{"formula": "ScBiS2", "sg": "R-3m, #166", "xc": "r2SCAN", "energy of formation [eV per atom]": -1.41}
{"formula": "VInTe2O8", "sg": "P21/c, #14", "xc": "r2SCAN+rVV10", "energy of formation [eV per atom]": -1.74}
{"formula": "Sn2PtIrSr", "sg": "P4/nmm, #129", "xc": "r2SCAN", "energy of formation [eV per atom]": -0.67}
{"formula": "ZrZnCl6", "sg": "P-31c, #163", "xc": "r2SCAN+rVV10", "energy of formation [eV per atom]": -1.88}
{"formula": "Se2O5", "sg": "P21/c, #14", "xc": "r2SCAN+rVV10", "energy of formation [eV per atom]": -0.57, "experiment": "formation enthalpy -415.33 kJ/mol, or -0.61494 eV/atom (298 K)"}
{"formula": "CuB0.5Ga0.5Se2", "sg": "I-42d, #122", "case": "substitutionally disordered alloy", "xc": "r2SCAN", "energy of formation [eV per atom]": -0.35}
{"formula": "Hf6CN2", "sg": "P-31m, #162", "xc": "r2SCAN", "energy of formation [eV per atom]": -1.16}
{"formula": "RhBiS2", "sg": "P3m1, #156", "xc": "r2SCAN+rVV10", "energy of formation [eV per atom]": -0.46}
{"formula": "pyrochlore Ru2Ca2O7", "xc": "r2SCAN", "energy of formation [eV per atom]": -1.97}
{"formula": "CdSnP1.5As0.5", "sg": "I-42d, #122", "case": "substitutionally disordered alloy", "xc": "r2SCAN+rVV10", "energy of formation [eV per atom]": -0.17}
{"formula": "CuIn0.65Al0.35Te2", "sg": "I-42d", "case": "random alloy", "xc": "r2SCAN+rVV10", "energy of formation [eV per atom]": -0.35}
{"formula": "MoNi4", "sg": "I4/m", "xc": "r2SCAN", "energy of formation [eV per atom]": -0.04}
{"formula": "h-BN", "sg": "P63/mmc, #194", "xc": "r2SCAN+rVV10", "energy of formation [eV per atom]": -1.41, "experiment": "formation enthalpy -254.4 kJ/mol (hexagonal, 298 K)"}
{"formula": "BaCaCuO3", "sg": "Immm, #71", "case": "substitutionally disordered alloy", "xc": "r2SCAN", "energy of formation [eV per atom]": -2.25}
{"formula": "Hf0.5Sc0.5Al3", "sg": "Pm-3m, #221", "case": "substitutionally disordered alloy", "xc": "r2SCAN", "energy of formation [eV per atom]": -0.46}
{"formula": "GaNi6W", "sg": "P4/mmm, #123", "xc": "r2SCAN", "energy of formation [eV per atom]": -0.16}
{"formula": "NbGd3O7", "sg": "Cmcm, #63", "xc": "r2SCAN", "energy of formation [eV per atom]": -3.56}
{"formula": "La0.5Sr0.5Al4", "sg": "I4/mmm, #139", "case": "substitutionally disordered alloy", "xc": "r2SCAN", "energy of formation [eV per atom]": -0.32}
{"formula": "Sc4S3", "sg": "Cmmm, #65", "xc": "r2SCAN", "energy of formation [eV per atom]": -1.81}
{"formula": "Al4CuIrBa2", "sg": "Amm2, #38", "xc": "r2SCAN", "energy of formation [eV per atom]": -0.50}
{"formula": "Nb0.75V1.25O5", "sg": "C2/c, #15", "case": "substitutionally disordered alloy", "xc": "r2SCAN", "energy of formation [eV per atom]": -2.59}
{"formula": "Ag0.125Cu0.875AlTe2", "sg": "I-42d, #122", "case": "substitutionally disordered alloy", "xc": "r2SCAN+rVV10", "energy of formation [eV per atom]": -0.40}
{"formula": "CoCdCl4", "sg": "C2/m, #12", "xc": "r2SCAN+U+rVV10", "energy of formation [eV per atom]": -1.19}
{"formula": "C6H8BaN6O8", "sg": "P-1, #2", "xc": "r2SCAN+rVV10", "energy of formation [eV per atom]": -0.97}